Simulation summary

Within r2SCAN on r2SCAN+rVV10 geometries, a surface O atom (bonded to H and 2 Hf; accepting an H bond from O, donating an H bond to Cl; 0.3 Å below the adsorbate-free surface's top heavy atom) beside reacted HCl (split into Cl (on Hf) and H (on O)) on aminated monoclinic HfO2(001), with 3.8 bridging NH2 and 3.8 bridging OH per nm² (coverage 0.95 per nm²) (remark: the surface is metastable, as it has a lower form; other products may be lower) is found to have a Bader charge on O in the ground state of -1.42 e and a Q_Bader of O (final state, incl. core-hole charge) of -1.04 e.

Within r2SCAN on r2SCAN+rVV10 geometries, a surface O atom (bonded to 3 Zr, and to Si of the adsorbate; 1.0 Å below the adsorbate-free surface's top heavy atom) beside intact adsorbed SiH2Cl2 on hydroxylated monoclinic ZrO2(-111), with 4.5 bridging OH per nm² (coverage 0.75 per nm²) (remark: at best metastable, as a reacted form is lower; a bond of the surface opens) is found to have a Bader charge on O in the ground state of -1.48 e and a Q_Bader of O (final state, incl. core-hole charge) of -0.90 e.